Simulation summary

| compound | symmetry | case | method | carbon-13 contact hyperfine coupling [MHz] | dipolar part of the ¹³C hyperfine interaction, (A∥ − A_iso)/2 [MHz] | site spin magnetisation (Voronoi-cell integration) [electrons] |
|---|---|---|---|---|---|---|
| 4H-SiC | P63mc | Ag on Si's site, 4H polytype, charge -1, spin 1, on the hexagonal site of Si, about C3v symmetry, nucleus: C with 3 Si at 1.83 to 1.84 Å and 1 Ag at 2.14 Å, with the most spin, mean of 3 alike | DD-PBE0 on HSE06 geometries | 19.5 | 16.5 | 0.362 |